First-principles data

Sn<sub>3</sub>As<sub>2</sub>Te<sub>6</sub> (R-3m, #166) / r2SCAN+rVV10 / As–Te nearest-neighbor distance 2.86 Å / Sn–Te nearest-neighbor distance 3.09 Å
Cs<sub>2</sub>Pb<sub>2</sub>TeSe<sub>2</sub> (C2/m, #12) / r2SCAN+rVV10 / Pb–Se nearest-neighbor distance 2.83 Å / Pb–Te nearest-neighbor distance 2.96 Å / Cs–Se nearest-neighbor distance 3.60 Å
Co2SbTe3 (Pm) / r2SCAN / Co–Te nearest-neighbor distance 2.53 Å / Co–Sb nearest-neighbor distance 2.58 Å
YMgRhIr (F-43m) / r2SCAN / Mg–Ir nearest-neighbor distance 2.83 Å / Mg–Rh nearest-neighbor distance 2.83 Å / Y–Rh nearest-neighbor distance 2.83 Å
ScZrP2 (P4/mmm) / r2SCAN / Sc–P nearest-neighbor distance 2.64 Å / Zr–P nearest-neighbor distance 2.64 Å
RbInGa2Br8 (P-3) / r2SCAN+rVV10 / Ga–Br nearest-neighbor distance 2.33 Å / In–Br nearest-neighbor distance 3.25 Å / Rb–Br nearest-neighbor distance 3.88 Å
ZrZn<sub>4</sub> (Imma, #74) / r2SCAN / first-neighbor distance r(Zn–Zn) 2.48 Å / Zr–Zn nearest-neighbor distance 2.83 Å
La<sub>3</sub>ScSe<sub>6</sub> (Cmc2<sub>1</sub>, #36) / r2SCAN+rVV10 / Sc–Se nearest-neighbor distance 2.53 Å / La–Se nearest-neighbor distance 2.94 Å
Y<sub>5</sub>RhIn<sub>4</sub> (P4/mmm, #123) / r2SCAN / Y–Rh nearest-neighbor distance 2.97 Å / Y–In nearest-neighbor distance 3.27 Å
RbAlAs<sub>2</sub>O<sub>7</sub> (P-1, #2) / r2SCAN / As–O nearest-neighbor distance 1.66 Å / Al–O nearest-neighbor distance 1.89 Å / Rb–O nearest-neighbor distance 2.87 Å
BaLa<sub>2</sub>Ti<sub>3</sub>O<sub>10</sub> (Cmcm, #63) / r2SCAN / Ti–O nearest-neighbor distance 1.75 Å / La–O nearest-neighbor distance 2.44 Å / Ba–O nearest-neighbor distance 2.67 Å
Te3Se (C2/m) / r2SCAN+rVV10 / Te–Se nearest-neighbor distance 2.92 Å / first-neighbor distance r(Te–Te) 3.08 Å
Au<sub>2</sub>ZnSb (R-3m, #166) / r2SCAN / Au–Zn nearest-neighbor distance 2.63 Å / Au–Sb nearest-neighbor distance 2.90 Å
La<sub>4</sub>CoCu<sub>2</sub> (C2/m, #12) / r2SCAN / first-neighbor distance r(Cu–Cu) 2.59 Å / La–Co nearest-neighbor distance 2.62 Å
Ho(CO<sub>3</sub>)(OH) (P2<sub>1</sub>2<sub>1</sub>2<sub>1</sub>, #19) / r2SCAN / H–O nearest-neighbor distance 0.97 Å / C–O nearest-neighbor distance 1.27 Å / Ho–O nearest-neighbor distance 2.24 Å
Cs<sub>2</sub>AuO<sub>2</sub> (I4/mmm, #139) / r2SCAN+rVV10 / Au–O nearest-neighbor distance 1.92 Å / Cs–O nearest-neighbor distance 2.97 Å
CsTcH<sub>2</sub>F<sub>8</sub> (P-1, #2) / r2SCAN / H–F nearest-neighbor distance 0.95 Å / Tc–F nearest-neighbor distance 1.85 Å / Cs–F nearest-neighbor distance 3.06 Å
CuAgSn (F-43m) / r2SCAN / Cu–Ag nearest-neighbor distance 2.65 Å / Cu–Sn nearest-neighbor distance 2.65 Å
SrSbAs (P2<sub>1</sub>/m, #11) / r2SCAN+rVV10 / Sb–As nearest-neighbor distance 2.56 Å / Sr–As nearest-neighbor distance 3.09 Å
FePt2Au (R-3m) / r2SCAN / Fe–Pt nearest-neighbor distance 2.62 Å / first-neighbor distance r(Au–Au) 2.78 Å
TaPd5Cu2 (I4/mmm) / r2SCAN / Pd–Cu nearest-neighbor distance 2.61 Å / first-neighbor distance r(Pd–Pd) 2.74 Å / Ta–Pd nearest-neighbor distance 2.74 Å
WMoC (P2<sub>1</sub>/c, #14) / r2SCAN / W–C nearest-neighbor distance 2.09 Å / Mo–C nearest-neighbor distance 2.11 Å
Ti<sub>6</sub>Mn<sub>5</sub>In (Immm, #71) / r2SCAN / Ti–Mn nearest-neighbor distance 2.60 Å / Ti–In nearest-neighbor distance 2.85 Å
NbRh<sub>2</sub>Au (Pmmn, #59) / r2SCAN / Nb–Rh nearest-neighbor distance 2.72 Å / Rh–Au nearest-neighbor distance 2.74 Å
ZrSe<sub>2</sub>IBr (P-1, #2) / r2SCAN+rVV10 / first-neighbor distance r(Se–Se) 2.33 Å / Zr–Br nearest-neighbor distance 2.72 Å / Zr–I nearest-neighbor distance 2.97 Å
LaSiBr (P-3m1, #164) / r2SCAN+rVV10 / first-neighbor distance r(Si–Si) 2.40 Å / La–Br nearest-neighbor distance 3.08 Å
RbTlSe2 (I4/mcm) / r2SCAN+rVV10 / Tl–Se nearest-neighbor distance 2.69 Å / Rb–Se nearest-neighbor distance 3.54 Å
V<sub>2</sub>CoPt (P4/mmm, #123) / r2SCAN / Co–Pt nearest-neighbor distance 2.63 Å / first-neighbor distance r(V–V) 2.63 Å
Sc<sub>3</sub>Co<sub>8</sub>Zn (R3m, #160) / r2SCAN / first-neighbor distance r(Co–Co) 2.38 Å / Sc–Co nearest-neighbor distance 2.73 Å / Co–Zn nearest-neighbor distance 2.76 Å
Y<sub>6</sub>RuZn<sub>5</sub> (Cmmm, #65) / r2SCAN / Y–Ru nearest-neighbor distance 2.97 Å / Y–Zn nearest-neighbor distance 3.02 Å
RbLiYCl<sub>5</sub> (C2/c, #15) / r2SCAN+rVV10 / Li–Cl nearest-neighbor distance 2.35 Å / Y–Cl nearest-neighbor distance 2.63 Å / Rb–Cl nearest-neighbor distance 3.21 Å
Sc8Fe2Al (C2/m) / r2SCAN / Sc–Fe nearest-neighbor distance 2.59 Å / Sc–Al nearest-neighbor distance 2.99 Å